DFT results

Compound & Symmetry & Functional & Volume [Å³ per atom] \\
\hline
trigonal ZrSiC$_{2}$ & P3m1, trigonal & DFT-PBEsol & 13 \\